compound	symmetry	functional	shear elastic modulus [GPa]	Young modulus [GPa]
W2Fe3P	P63/mmc	GGA-PBEsol	111	295
Ca2LaAgF8	I4/mmm, #139	r2SCAN+rVV10	33	87
Rb2InGe4As7	Cm, #8	r2SCAN meta-GGA	17	41
two-layer pseudowollastonite (CaSiO3)	-	r2SCAN meta-GGA	51	129